compound & space group & system & theory & remark & result \\
\hline
2H-MoSe$_{2}$ & P6$_{3}$/mmc & nitrogen interstitial defect (N$_{\mathrm{i}}$) & r2SCAN+rVV10 with HSE06 band edges & a lower state may be missing & 0–0 transition energy for electron capture starting from charge state 0 0.75 eV; relaxation energy E$_{rel}$ (electron capture, initial charge 0) 0.15 eV; average phonon energy for electron capture in charge state 0 23 meV; S (Huang–Rhys, lower bound) for e⁻ capture at q = 0 6.6; classical activation energy for non-radiative electron capture by a centre of charge 0 0.57 eV; luminescence band width at room temperature for capture of an electron by the defect with charge 0 0.22 eV \\
clean copper (111) versus OH-terminated amorphous SiO$_{2}$ (4.1 OH/nm²) & - & initial uptake of (cyclopentadienyl)tris(dimethylamido)hafnium after the inhibitor hexafluoroacetylacetone (enol) (100 Pa; a full layer wherever it stays), p$_{precursor}$ = 10 Pa & transition-state theory on r2SCAN+rVV10 (no better than guessing on published processes) & this method missed its lab check on sticking probabilities; first steps on ideal surfaces, not a film's selectivity; one patch of a glass that a learned potential made; the slab has a lower form; this approach missed its lab check on selectivity; uptake on Cu(111) is rough & log10 of the ratio of the uptake rate on Cu(111) to that on SiO$_{2}$ at 150 °C -12.9; log10 of the ratio of the uptake rate on Cu(111) to that on SiO$_{2}$ at 250 °C -11.7; log10 of the ratio of the uptake rate on Cu(111) to that on SiO$_{2}$ at 350 °C -10.8 \\
a-In–Ga–Zn–O with cation ratio In:Ga:Zn = 2:1:1 & - & In atom (bonded to 5 O; to 6 O without the defect; 3.52 Å from the defect) at an O vacancy holding one H (charge +1; as H on metal; the missing O was bonded to 1 In and 2 Ga; nearest metals In at 1.9 Å, Ga at 2.4 Å, Ga at 2.7 Å, Zn at 3.2 Å and Zn at 3.3 Å) & HSE06 on r2SCAN geometries & such values missed their lab check, which had only other elements; a learned potential made the glass & ¹¹⁵In NMR quadrupolar coupling parameter C_Q -213 MHz \\
hydroxyl-covered wurtzite-type ZnO(0001) with 5.6 bridged OH groups per nm² & - & band of the bend of OH bonded to three Zn (the lower in wavenumber of 2 such; one mode per cell) at the reacting site before the step O-H* + SiMe3(NMe2) → O-SiMe3* + HNMe2, lateral cell size 1.1 nm² & rev-vdW-DF2 & not checked against measurements; the slab has an unscreened polarization field; less sure, as it couples to atoms that were held & per-cell infrared absorption intensity for light polarized normal to the surface 0.0 km/mol \\
an NbOI2-type monolayer of NbOCl2 & - & at +4% biaxial strain, uniform polarization reversal at fixed lattice & PBEsol & not checked against measurements & switching barrier 168.71 meV per 8-atom cell \\
Ru substituting for Sc at the Σ5 (210)[001] symmetric tilt grain boundary in L12 Al$_{3}$Sc & - & solute coverage of 0.89 nm⁻² & r2SCAN & - & d$_{min}$(Ru-Al) 2.49 Å; Δδ$_{n}$ (normal expansion, relative to clean GB) 0.01 Å \\
MeSO3H adsorbed on Mo(110), with half a layer of O in threefold hollows (2×1) & - & coverage 0.89 per nm², intact & vdW-DF2 & not checked against measurements; at best metastable, as a reacted form is lower in r2SCAN+rVV10 & adsorption energy, defined as E(adsorbate/surface) − E(surface) − E(free adsorbate) -0.93 eV \\
hydroxylated α-Al$_{2}$O$_{3}$(0001) surface with 15.3 bridging OH groups per nm² & - & intact adsorbed TaF5, θ = 0.73 nm⁻² & r2SCAN on r2SCAN+rVV10 geometries & a bond of the surface opens & change in the vacuum energy level from the adsorbate-free to the adsorbate-covered surface 1.15 eV \\
CHCCH$_{2}$O/Co(0001) adsorption system & - & - & rev-vdW-DF2 & this method missed its lab check & ΔE$_{f}$ (vs. CH$_{4}$(g), H$_{2}$O(g), H$_{2}$(g)) 3.11 eV \\
(Zn, O)-codoped Al$_{0.75}$Sc$_{0.25}$N in the layered hexagonal structure (buckling fixed at zero, 2.08% cation and 2.08% anion substitution, respectively) & - & stress-free, Al$_{35}$Sc$_{12}$ZnN$_{47}$O SQS supercell, one configuration & r2SCAN+rVV10 & - & effective coordination number of nitrogen 4.6; mean bond length at N sites 1.995 Å; effective coordination number of oxygen 4.3; mean bond length at O sites 2.044 Å \\
amorphous-phase InGaZnO$_{4}$ & - & Zn atom (bonded to 4 O; 3.97 Å from the defect) at an O vacancy holding one H (charge +1; as H on metal; the missing O was bonded to 2 In, 1 Ga and 1 Zn; nearest metals In at 2.0 Å, Zn at 2.1 Å, Ga at 2.2 Å, In at 2.8 Å and Zn at 3.2 Å) & r2SCAN & not checked against measurements; a learned potential made the glass; without the cell's charged background, about 0.2 eV higher per unit of positive charge; with the core hole its sign may differ & Zn 1s binding energy shift in the initial-state approximation, relative to the Zn mean in the pristine film 0.41 eV; initial-state contribution to the Zn 1s binding energy shift, referenced to the same atom with no defect present 0.05 eV \\
amorphous Ga-Zn oxide (Ga:Zn = 1:5) & - & Ga atom (neighbours O at 1.85, 1.85 and 1.89 Å; nearest metal Zn at 2.61 Å; 2.51 Å from the defect) with the most spin in its sphere at an O vacancy holding one H (charge 0; as H on metal; the missing O was bonded to 2 Ga and 1 Zn; nearest metals Ga at 1.9 Å, Ga at 2.0 Å, Ga at 2.5 Å, Zn at 2.5 Å and Zn at 3.1 Å) & HSE06 on r2SCAN geometries & not checked against measurements; a learned potential made the glass; this method's Ga and In couplings were 30 to 70% too small in two measured radicals; the isotropic part lacks core polarization; this form is never the stable one in HSE06 & Fermi contact term of the ⁶⁹Ga nucleus 1864 MHz; ⁶⁹Ga principal hyperfine coupling (smallest in magnitude) 1788 MHz; intermediate-magnitude principal component of the gallium-69 hyperfine interaction 1792 MHz; largest-magnitude principal component of the gallium-69 hyperfine interaction 2011 MHz \\
hydrogen interstitial defect in amorphous In-Ga-Zn oxide of metal composition In:Ga:Zn = 10:1:1 & - & averaged over samples, E$_{F}$ at the CBM, relative to ½H$_{2}$ & HSE06 & a learned potential made the glass; the activation energy is too high, to judge by measurements & E$_{form}$,min + E$_{mig}$ (long-range), charge +1 -0.18 eV \\
hexagonal La2O3 & P-3m1 & C on O's site, charge -1, spin 1/2, on the O site with 6 La at a mean 2.73 Å, about D3d symmetry, nucleus: La with 6 O at 2.39 to 2.78 Å and 1 C at 2.73 Å, 2.73 Å from the atom with the most spin, mean of 6 alike & HSE06 & - & spin-up minus spin-down electron count in the atom's Voronoi cell 0.021 electrons; PAW-sphere s spin population of the atom 0.001 electrons; integrated p spin density inside the atomic PAW sphere 0.005 electrons; d-orbital spin population in the atom's PAW sphere 0.005 electrons; atomic f spin population ρ$_{f}$ (PAW sphere) 0.004 electrons \\
the gas-phase dissociative electron attachment e⁻ + CuCp(CO) → Cu(CO) + Cp⁻ & - & - & ωB97M-V//ωB97X-D3(BJ) & not checked against measurements & reaction threshold energy from thermochemistry at 0 K 2.03 eV \\
TaAs & I41md & free-standing 1.76 nm thick (001) film, 12 atomic layers, unlike faces with the top one Ta-terminated, 300 K, current along the less conductive in-plane <100> axis & RPBE on rescaled r2SCAN geometries & not checked against measurements & ballistic conductance per unit width 6.03 G₀/nm; ballistic conductance per unit area 0.263 ×10¹⁵ S/m²; specific ballistic conductance (G/A) divided by its bulk value 6.50; conductivity relative to bulk at the same constant relaxation time 4.35; majority-spin fraction of the ballistic conductance 48 % \\
gas-phase reaction Al(CH3)3 + SiF(OSiH3)3 → Al(CH3)2F + Si(CH3)(OSiH3)3 & - & second reactant: a molecular model of a fluoride; surface modeled: silica & PBE0-D3(BJ)//ωB97X-D3(BJ) & not checked against measurements & activation enthalpy at 298 K relative to the separated reactants on the singlet surface 36.9 kJ mol⁻¹ \\
β-Ga$_{2}$O$_{3}$ & C2/m & indium-vacancy pair (In$_{\mathrm{Ga}}$–V$_{\mathrm{Ga}}$), lowest-energy configuration for each charge state & HSE06 & the supercell may bias an open shell's anisotropy; not checked against measurements & change in defect formation energy at -1.5% volumetric strain under hydrostatic deformation, charge state -2, Fermi level at the VBM 137 meV; change in defect formation energy at +1.5% volumetric strain under hydrostatic deformation, charge state -2, Fermi level at the VBM -153 meV; formation energy at -2% (001) biaxial strain relative to the unstrained crystal, charge state -2, Fermi level at the valence band maximum -47 meV; formation energy at +2% (001) biaxial strain relative to the unstrained crystal, charge state -2, Fermi level at the valence band maximum -240 meV; change in defect formation energy at -1% strain under uniaxial stress along [100], charge state -2, Fermi level at the VBM 88 meV; change in defect formation energy at +1% strain under uniaxial stress along [100], charge state -2, Fermi level at the VBM -94 meV \\
alpha-GeSe & Pnma & interstitial Zn & HSE06 & a lower state may be missing; this method missed its lab check & (2+/0) defect level above the top of the valence band 0.70 eV; (2+/0) defect level below the bottom of the conduction band 0.65 eV \\
single Ru adatom on 1 ML pseudomorphic Ag/W(110) & - & - & r2SCAN+rVV10 & not checked against measurements; the clean slab's structure differs between functionals; the added element's arrangement is assumed & minimum activation energy for surface diffusion by hopping 0.279 eV; adatom–substrate atom exchange barrier 0.793 eV \\
monoclinic HfO2 & P21/c & interstitial Mo, net spin 1 μB at charge +3 and 2 μB at charge +2, in a metastable form at charge +3 & HSE06 & - & mass-weighted displacement ΔQ between charge states +3 and +2 1.99 amu^½ Å; largest atom displacement on changing charge state, +3/+2 0.10 Å \\
gas-phase dissociation SnMe3Br⁻ → SnMe2Br + CH3⁻ & - & - & ωB97M-V//ωB97X-D3(BJ) & not checked against measurements & dissociation energy at 0 K 3.20 eV \\
Me-amd* + NH$_{3}$* → HMe-amd* + NH$_{2}$* on the Ir(111) surface & - & HMe-amd: N,N'-dimethylacetamidine, Me-amd: N,N'-dimethylacetamidinate & r2SCAN+rVV10//rev-vdW-DF2 & the same calculation in rev-vdW-DF2 missed its lab check & E$_{a}$ relative to separately adsorbed reactants 0.90 eV \\
the gas-phase dissociation PMe2(NCO)⁻ (in loosely held pieces) → PMe(NCO)⁻ + CH3 & - & - & ωB97M-V//ωB97X-D3(BJ) & not checked against measurements; the ion is at best metastable; a dipole-bound anion wouldn't show in this basis & dissociation energy at 0 K 1.85 eV \\
Σ7 (321)[-111] symmetric tilt grain boundary in rock-salt MgO & - & - & HSE06 & not checked against measurements & ideal work of separation 1.94 J/m² \\
a single Cu adatom on monolayer MoS2 & - & - & transition-state theory on rev-vdW-DF2 with r2SCAN+rVV10's prefactor & the same calculation in r2SCAN+rVV10 missed its lab check on barriers & adatom hop rate per path along the easy diffusion direction at 25 °C 8e+08 s⁻¹; adatom hop rate per path along the easy diffusion direction at 100 °C 4.5e+09 s⁻¹; adatom hop rate per path along the easy diffusion direction at 250 °C 3.2e+10 s⁻¹; adatom hop rate per path along the easy diffusion direction at 400 °C 9.7e+10 s⁻¹ \\
the gas-phase dissociative ionization e⁻ + SiHMe(OEt)2 → SiMe(OEt)2 + H⁺ + 2 e⁻ & - & - & ωB97M-V//ωB97X-D3(BJ) & not checked against measurements & reaction threshold energy from thermochemistry at 0 K 17.56 eV \\
reactant complex of the gas-phase protolysis Al(CH3CH(CH3)O)(CH3)2 + HCl → Al(CH3)2Cl + CH3CH(CH3)OH & - & spin singlet & ωB97M-V//ωB97X-D3(BJ) & not checked against measurements & enthalpy minus the summed enthalpies of the isolated reactants, all at 298 K -32.0 kJ mol⁻¹ \\
gas-phase dissociative electron attachment e⁻ + In(NMe2)3 → In(NMe2)2⁻ + NMe2 & - & - & B2GP-PLYP-D3(BJ)//ωB97X-D3(BJ) & not checked against measurements & reaction threshold energy from thermochemistry at 0 K 0.34 eV \\
technetium–lead neutral-atom pair in isolation & - & positive sign corresponds to δ+ on Pb, lowest electronic state obtained & scalar-relativistic r2SCAN & - & μ at 0.4 Å separation 0.50 D; μ at 0.45 Å separation -3.14 D; μ at 0.5 Å separation -6.10 D; μ at 0.6 Å separation -0.77 D; μ at 0.7 Å separation -0.86 D; μ at 0.8 Å separation -0.69 D \\
fragmentation of an isolated PtBr$_{2}$(CO) molecule into PtBr$_{2}$⁻ and CO upon electron attachment & - & - & PBE0-D3(BJ)//ωB97X-D3(BJ) & not checked against measurements & reaction threshold energy from thermochemistry at 0 K -1.64 eV \\
Si(001)-2×1 with all other surface sites capped by H & - & gain peak (mostly the antisymmetric Si-H stretch of SiH3 bonded to Ge) in the infrared difference spectrum (after less before, reacting groups only, field normal to the surface, 20 cm-1 line width) of the step SiH3Cl(g) → SiH3* + Cl* (at neighbouring atoms of two dimers in one row (bare Ge and bare Ge)), lateral cell size 2.4 nm² & r2SCAN+rVV10 & not checked against measurements; this method's intensities are noisy on Si and Ge, and weak ones by twofold or more; the product may have lower forms & infrared intensity per cell of a single line as high as the gain peak 8.6 km/mol \\